At the HSE12 level, a neutral Al interstitial in Ti2AlN [R3m] (28-atom cell) (remark: doubtful: the cell, or its vacuum, may be too small for this result) shows a DOS near E_F (about ±0.4 eV) of 0.251 states/eV per atom.

At the vdW-DF2 level, Ag substituting for Au in Mg4AuZn3 [R-3m] (1 in 4) shows a DOS near E_F (about ±0.4 eV) of 0.343 states/eV per atom.

At the vdW-DF-cx level, Nb5Si3 [I4/mcm] shows a DOS near E_F (about ±0.4 eV) of 0.424 states/eV per atom.

At the r²SCAN level, indium incorporated on the molybdenum sublattice (In_Mo) in MoN (molybdenum mononitride) [No. 156] (1 in 18) shows a DOS near E_F (about ±0.4 eV) of 0.536 states/eV per atom.

According to r²SCAN+SOC, a neutral N interstitial in Nb2Ge [I4/mcm] (24-atom cell) has a DOS near E_F (about ±0.4 eV) of 0.604 states/eV per atom.

According to PBEsol, Ti8C2N3 [No. 12] has a DOS near E_F (about ±0.4 eV) of 0.502 states/eV per atom, a shear modulus (VRH average) of 114.1 GPa, a VRH-averaged elastic modulus E of 285.9 GPa, a Hill-averaged Poisson ratio of 0.253, a longitudinal wave speed c_L in a polycrystal of 8.355 km/s and a transverse acoustic velocity v_T in polycrystalline form of 4.803 km/s.

At the TM level, Sr3Pd4Sb4 [No. 71] shows a DOS near E_F (about ±0.4 eV) of 0.476 states/eV per atom.

At the HSE06 level, a neutral carbon vacancy (V_C) (site 1 of 2) in Ti2CN [No. 2] (24-atom cell) shows a DOS near E_F (about ±0.4 eV) of 0.272 states/eV per atom.

At the BEEF-vdW level, cobalt incorporated on the zinc sublattice (Co_Zn) in Hf4ZnGaN2 [No. 187] (1 in 4) shows a DOS near E_F (about ±0.4 eV) of 0.423 states/eV per atom.

At the rev-vdW-DF2 level, Sr8Mg [I4/mmm] shows a DOS near E_F (about ±0.4 eV) of 1.264 states/eV per atom.

At the PBEsol level, palladium incorporated on the nickel sublattice (Pd_Ni) (next to 12 Ni) in CrNi7 [No. 225] (1 in 28) shows a DOS near E_F (about ±0.4 eV) of 1.590 states/eV per atom, a spin polarisation near the Fermi level of -3.15 %, a net magnetic moment of the simulation cell (spin only) of 17.52 Bohr magnetons and a largest local spin magnetic moment μ_spin of 1.982 Bohr magnetons.

According to PBEsol, a neutral zinc vacancy (V_Zn) (site 2 of 2) in Hf5CuZn4 [No. 123] (40-atom cell) has a DOS near E_F (about ±0.4 eV) of 0.719 states/eV per atom.

At the r²SCAN level, a neutral lanthanum vacancy (V_La) (3-fold site) in La5Si2Te [No. 69] (32-atom cell) (remark: doubtful: this method may have relaxed the cell to another structure than the given one) shows a DOS near E_F (about ±0.4 eV) of 0.984 states/eV per atom.

At the AM05 level, Mn3Al10 [No. 194] shows a DOS near E_F (about ±0.4 eV) of 0.565 states/eV per atom, a spin polarisation near the Fermi level of 10.18 % and a largest local spin magnetic moment μ_spin of 0.839 Bohr magnetons.

At the rMS-RPBEl level, Ni3GeTe2 [P63/mmc] shows a DOS near E_F (about ±0.4 eV) of 0.534 states/eV per atom.

At the SOGGA level, tantalum incorporated on the calcium sublattice (Ta_Ca) in CaLaCo4 [No. 216] (1 in 4) shows a DOS near E_F (about ±0.4 eV) of 1.345 states/eV per atom, a spin polarisation near the Fermi level of -41.01 %, a net magnetic moment of the simulation cell (spin only) of 9.07 Bohr magnetons and a largest local spin magnetic moment μ_spin of 0.801 Bohr magnetons.